First-principles data

| crystal | symmetry | case | functional | remark | result |
|---|---|---|---|---|---|
| Ge4SeS3 | P-1 | P on Ge's site, an ordered alloy, on the 2i site with 2 S + 1 Se neighbours at a mean 2.47 Å | r2SCAN+rVV10 with HSE06 band edges | this method missed its lab check | charge-state transition level (+/-) referenced to the VBM 1.00 eV; charge-state transition level (+/-) under the CBM 0.62 eV |
| CH₃OH adsorbed on the Ru(0001) surface precovered with 5.9 × 10^14 C₂H₅/cm² | - | simulation cell of 1.02 nm² in the surface plane | optB88-vdW//rev-vdW-DF2 | the same calculation in rev-vdW-DF2 missed its lab check on clean surfaces | adsorption energy (negative values indicate binding) -0.39 eV |
| beta-Si₃N₄ | P6₃/m, No. 176 | phosphorus–phosphorus complex (P(Si)–P(Si)), total spin moment of 0 μB in the 0 charge state and 1 μB in the -1 charge state | r²SCAN | it has rearranged away from the named sites; one charge is never the lowest (negative U); this method missed its lab check | charge-state transition level (0/-) referenced to the VBM 4.12 eV; charge-state transition level (0/-) under the CBM 0.87 eV |
| La₂Si₂O₇ in the amorphous state | - | reaction La-O + NH3 → La-NH2 + H-O of one molecule with one La-O bond, one bond selected for low TS and product energies, r = 2.16 Å, CN(attacked La) = 6 O, CN(leaving O) = 3 La, angles to the bond at the leaving atom 127° and 138° | r2SCAN+rVV10 | not checked against measurements; a learned potential made the glass; the search is unsure in glasses with a metal | pre-reactive complex energy relative to the separated reactants (free molecule and empty glass) -1.15 eV |
| SiH3Cl adsorbed on Si-terminated tetragonal WSi2(112) precovered with 8.0 Cl per nm² | - | 1.24 nm² cell | RPBE//rev-vdW-DF2 | the same calculation in rev-vdW-DF2 missed its lab check on clean surfaces; the surface itself rearranges; the layer has a lower arrangement that the search missed; may include a further rebuilding of the surface | adsorption energy (negative values indicate binding) 0.57 eV; change in E_ads with respect to the pristine surface (positive = less strongly bound) 0.42 eV |
| TaN | Fm3̄m, No. 225 | cleavage fracture on (110) planes, a cut that shares one atomic plane's atoms between the two sides, with N outermost on one side and Ta on the other, reconstructed in a cell of 3.11 × 8.79 Å | r2SCAN+rVV10 on r2SCAN geometries | not checked against measurements; in r2SCAN the structure is unstable, or nearly so, even before it's strained; may depend on the slab's thickness; r2SCAN probably overstates the clean faces' magnetism; the clean faces are a reconstruction, which may need heat to form; the slab may have begun to change phase, so it may depend on the thickness; the slab has begun to turn into another phase | relaxed W_sep (two-surface total, lowest-energy r2SCAN geometry found) 2.91 J/m^2 |
| W substituting for Ti at the (131) twin boundary in C54 TiSi2 | - | 2.74 solute atoms per nm², with a the shortest axis and c the longest | r²SCAN | the solute's site lies off the boundary plane | closest W-Si approach 2.55 Å; closest W-Ti approach 3.16 Å; net Bader charge of the W solute atom 0.15 e; increase in normal expansion over the pure, solute-free grain boundary -0.04 Å |
| B_Ni substitutional defect in amorphous Ni₆₀Nb₄₀ | - | averaged over sites | RPBE on r2SCAN geometries | not checked against measurements; a learned potential made the glass; some hops differ from the host atom's; only 2 sites gave a value; sites were chosen for an easy hop of the host's atom | dopant–vacancy pair binding energy, adjacent Ni vacancy, positive if attractive 0.13 eV |
| α-cristobalite SiO2(101) with 4.9 single silanols per nm² | - | reaction O-SiH3* + tBuOH → O-SiH2(OtBu)* + H2 (co-reactant's ligand exchange; following O-H* + SiH3(NiPr2) → O-SiH3* + HNiPr2; the grafted Si is bonded to one O of the surface), 1.63 nm² cell | r2SCAN+rVV10 | this method missed its lab check on barriers; a higher saddle may lie on the way | energy barrier relative to the adsorbed reactants 1.53 eV; transition-state energy relative to the separated reactants 0.55 eV; reverse barrier from the adsorbed products 2.00 eV |
| ZnO | - | vacancy–fluorine complex (Va(Zn)–F(O)), total spin moment of 2 μB in the +1 charge state and 1 μB in the 0 charge state | HSE06 | the carrier changes its orbital on the way; such barriers missed their lab check, and real ones can be far lower | Eb (Marcus), electron capture, q = +1 0.90 eV; classical activation energy for hole capture at charge 0, from the CC diagram 0.02 eV; Marcus barrier height for hole trapping at the defect with charge 0 0.03 eV |
| protonolysis reaction TiF₂I₂(g) + HF(g) → TiF₃I(g) + HI(g) | - | - | r2SCAN-D4//ωB97X-D3(BJ) | the same calculation in ωB97M-V missed its lab check on activation energies | singlet TS enthalpy relative to isolated reactants (T = 298 K) 9.9 kJ/mol |
| atomic H on CH₃-precovered (8.8 nm⁻²) Al/Ir-terminated IrAl(110) | - | simulation cell of 1.02 nm² in the surface plane | RPBE//rev-vdW-DF2 | the same calculation in rev-vdW-DF2 missed its lab check on clean surfaces | formation energy with H₂(g) as the reference state -0.17 eV; change in E_ads with respect to the pristine surface (positive = less strongly bound) 0.34 eV |
| interstitial Al at the Σ5 (310)[001] symmetric tilt grain boundary in rock-salt TiN | - | lowest-energy interstitial site, one solute atom per 0.57 nm² | r²SCAN | not checked against measurements | segregation energy, E_seg, with the solute at an interstitial site in bulk TiN as reference (negative for attraction) -6.62 eV |
| post-reaction complex of the gas-phase protolysis TaH(CH₃O)₄ + H₂ → TaH₂(CH₃O)₃ + CH₃OH | - | multiplicity = 1 | ωB97M-V//ωB97X-D3(BJ) | not checked against measurements | ΔH_298 with respect to the isolated reactants 80.9 kJ/mol |
| Si vacancy (V_Si) near the interface of a coherent Si₀.₅Ge₀.₅ film on Si(001) | - | 4.8 Å into the Si from interface 1, Si coordination 4 | HSE06 | one site in one model; this method missed its lab check | defect effective U parameter centered on charge state 0 0.57 eV; defect effective U parameter centered on charge state -1 0.09 eV |
| solid Zr(C11H19O4)2(NMe2)2 (C11H19O4 has SMILES CC(C)(C)OC(=O)C=C([O-])OC(C)(C)C) | - | hypothetical molecular crystal, P1̄, primitive cell containing 4 f.u., structure prototype: the Ti analog | rev-vdW-DF2 | - | crystal density 1.226 g/cm3 |
| the aqueous cleavage of the Si-O bond of Si(OH)2-O in the ring Si(OH)2O(SiH2O)3 (a cluster model of SiO2) by HF2⁻ with NH4⁺ | - | 3 further explicit waters, etchant at 1 mol/L, its parts already together, an alternative to the lowest path found, associative path | LC-ωPBE-D3(BJ)/SMD//B3LYP-D4 | this method missed its lab check | Gibbs energy of activation at 25 °C taken as the largest increase from the reactants or any preceding minimum 52.7 kJ/mol |
| SiC | P63mc | recoiling C atom, 4H polytype, on one of the polytype's inequivalent sites, bonded to 4 Si, 192-atom cell at 0 K, kicked along [0.01 0.04 -0.05 1], 69° from pointing at a bonded neighbour, on a line that passes 0.1 Å from the Si atom 3.1 Å ahead | r2SCAN molecular dynamics | not checked against measurements; from the kinematics of one head-on collision with a free atom | threshold H ion energy for any lasting displacement damage 226 eV; threshold He ion energy for any lasting displacement damage 86.0 eV; threshold B ion energy for any lasting displacement damage 64.7 eV; threshold F ion energy for any lasting displacement damage 68.0 eV; threshold Ar ion energy for any lasting displacement damage 90.7 eV; threshold As ion energy for any lasting displacement damage 135 eV |
| HfO2 | Pca21 | C on O's site next to C on O's site, charge +1, spin 1/2, on the O site with 4 Hf at a mean 2.18 Å and the O site with 4 Hf at a mean 2.18 Å, about C1 symmetry, nucleus: Hf with 5 O at 2.03 to 2.22 Å and 2 C at 2.23 to 2.26 Å, 2.23 Å from the atom with the most spin | r2SCAN on HSE06 geometries | hardly checked against measurements for such a metal; the electron may be partly the host's own; the orbital term is left out, and may be large; the isotropic part lacks core polarization | isotropic component of the ¹⁷⁷Hf hyperfine tensor -25.5 MHz; ¹⁷⁷Hf dipolar HFC A_dip (A∥ = A_iso + 2A_dip) 8.92 MHz |
| amorphous Zr2Al2O7 | - | one triplet O2 molecule, at one cell's bottleneck, centred 1.18 Å from the nearest atom of the undisturbed glass, closest contact O to Al 1.89 Å, at the transition state | r2SCAN+rVV10 | a learned potential made the glass; bonds of the glass change; the search can miss sites where the gas takes an electron or reacts; for the intact gas, which may also react with the glass; the gas is partly an ion, which semilocal DFT favours; some of the gas's spin passes to the glass; a lower path may be missing | net charge of the molecule from Bader analysis -0.50 e; spin moment on the molecule normalized to the free-molecule value 0.73; bond length r of the molecule 1.284 Å; Δr_max of the host atoms 1.27 Å; glass-network distortion energy ΔE_dist 3.81 eV; strain energy still stored in the matrix after removal of the gas species 1.55 eV |
| Br-covered Al(100) at a coverage of 12.6 Br atoms/nm², starting from the clean surface | - | reaction HBr(g) → Br(surface) + 1/2 H2(g), lateral cell area of 1.27 nm² | rev-vdW-DF2//r2SCAN+rVV10 | r2SCAN+rVV10 missed its lab check; a rebuilt layer, which a real surface needn't reach | average reaction energy from zero to this coverage -1.34 eV |
| rhombohedral BaTiO₃ | - | yttrium substitutional on titanium | HSE06 | not checked against measurements | max. stable charge state q 1 e; minimum stable charge state -1 e |
| GaN | - | magnesium–cadmium complex (Mg(Ga)–Cd(Ga)), ground-state configuration in each charge state | DD-r2SCAN | not checked against measurements | lowest of the three principal elastic dipole components, charge -1, Fermi level pinned to the VBM (positive = lattice dilation) 12.1 eV; middle eigenvalue of the elastic dipole tensor, charge state -1, EF at the valence band maximum (positive for lattice expansion) 16.8 eV; maximum eigenvalue of the elastic dipole tensor Pij for q = -1 and EF = E_VBM (positive = expansive) 17.4 eV |
| α-Bi₂Te₃ | - | lead substitutional on bismuth | HSE06 + a hydrogenic model with r2SCAN's band mass | spin-orbit coupling matters here, and is left out; this method missed its lab check | charge-state transition level (0/-) referenced to the VBM 0.00 eV; charge-state transition level (0/-) under the CBM 0.86 eV |